{"formula": "LiAu2Sb2", "sg": "I4/mmm", "case": "at p = 0.5 GPa", "xc": "r²SCAN", "D(E) averaged from about 0.2 eV below to about 0.2 eV above EF [states/eV per atom]": 0.230}